Within GGA-PBEsol, the (110) surface of Sc5IrIn4 (P4/mmm) (6.7 Å film) (remark: doubtful) is found to have an electronic density of states near the Fermi level (within about 0.2 eV) of 1.023 states/eV per atom.
A neutral Ge vacancy (site 2 of 6) in Ge2SiC (Pm) (24-atom cell, from the pure elements) was studied in GGA-PBEsol, where its formation energy E_f equals 0.4 eV.
Within B3PW91, S substituting for O (site 3 of 3) in LiMgInO3 (Imm2) (1 in 15) is found to have a computed largest energy gap near the Fermi level of 3.938 eV and a computed HOMO-LUMO gap of 3.938 eV.
The As_P defect (site 1 of 2) in monoclinic La₅P₄S (C2/m, monoclinic) (1-in-12 replacement) was studied in LDA (remark: doubtful: it includes the strain energy of another functional's geometry), where its substitutional energy equals 0.0 eV.